1. monoclinic ordered BeZnTe1.5S0.5 (Pm, monoclinic): SevenNet-l3i5+D3(BJ) (machine-learned potential) transverse sound velocity v_t of the polycrystalline aggregate 2.145 km s⁻¹, θ_D from elastic constants 251.9 K
2. hexagonal HfTi2S3 (P-62c, hexagonal): PET-OMAD-S (machine-learned potential) transverse sound velocity v_t of the polycrystalline aggregate 3.903 km s⁻¹, θ_D from elastic constants 518.6 K
3. Cs2NaLiZn2Se4 (C222): PBEsol transverse sound velocity v_t of the polycrystalline aggregate 1.848 km s⁻¹, θ_D from elastic constants 205.5 K
4. cubic Ru4Hf3Si (Im-3m, cubic): PET-OMAD-S (machine-learned potential) transverse sound velocity v_t of the polycrystalline aggregate 3.017 km s⁻¹, θ_D from elastic constants 401.6 K
5. trigonal SrZnCdF6 (P312, trigonal): SevenNet-0 (machine-learned potential) transverse sound velocity v_t of the polycrystalline aggregate 2.262 km s⁻¹, θ_D from elastic constants 300.3 K
6. triclinic Si3CO8 (P1, triclinic): r²SCAN transverse sound velocity v_t of the polycrystalline aggregate 3.477 km s⁻¹, θ_D from elastic constants 480.9 K
7. orthorhombic VAu (Pmma, orthorhombic): HSE06 transverse sound velocity v_t of the polycrystalline aggregate 2.028 km s⁻¹, θ_D from elastic constants 275.4 K
8. tetragonal CaY2Pt2Au (I4mm, tetragonal): PET-MAD-S 1.6 (machine-learned potential) transverse sound velocity v_t of the polycrystalline aggregate 1.785 km s⁻¹, θ_D from elastic constants 212.0 K
9. monoclinic Al5NPAs3 (Cm, monoclinic): GFN1-xTB (tight binding) transverse sound velocity v_t of the polycrystalline aggregate 3.051 km s⁻¹, θ_D from elastic constants 378.9 K
10. MgAgSeSO6 (Cm): PBEsol transverse sound velocity v_t of the polycrystalline aggregate 2.265 km s⁻¹, θ_D from elastic constants 312.4 K
11. hexagonal MnPd5 (P-62m, hexagonal): HSE06 (remark: not the ground state) transverse sound velocity v_t of the polycrystalline aggregate 2.128 km s⁻¹, θ_D from elastic constants 288.3 K
12. MgZnCd2Se4 (Cm): PBEsol transverse sound velocity v_t of the polycrystalline aggregate 1.872 km s⁻¹, θ_D from elastic constants 211.3 K
13. LaEu3Fe4C4 (I4mm): PBEsol transverse sound velocity v_t of the polycrystalline aggregate 2.220 km s⁻¹, θ_D from elastic constants 291.4 K
14. Y2TiAl9 (P-3m1): PET-OMAD-S (machine-learned potential) transverse sound velocity v_t of the polycrystalline aggregate 3.888 km s⁻¹, θ_D from elastic constants 491.6 K
15. monoclinic ordered Ba0.5Sr0.5Cu2O3 (C2/m, monoclinic): MACE-MPA-0 (machine-learned potential) transverse sound velocity v_t of the polycrystalline aggregate 2.795 km s⁻¹, θ_D from elastic constants 378.5 K
16. monoclinic ordered Cu2Si0.5Ge0.5S2Te (Cm, monoclinic): PBEsol transverse sound velocity v_t of the polycrystalline aggregate 2.541 km s⁻¹, θ_D from elastic constants 312.0 K